DFT results

r2SCAN+rVV10 gives Y-doped t-HfO₂ (P42/nmc, 6.25% cation substitution, 1.56% of O sites vacant for charge compensation, dopants filling successive cation planes normal to the polar-phase c axis) (stress-free, Hf30Y2O63 cell) an effective coordination number (ECN) of Y of 7.6, a mean bond distance of Y to its bonded neighbours of 2.317 Å, an effective coordination number (ECN) of Hf of 6.7, a mean bond distance of Hf to its bonded neighbours of 2.137 Å, an effective coordination number (ECN) of O of 3.4 and a mean bond distance of O to its bonded neighbours of 2.146 Å.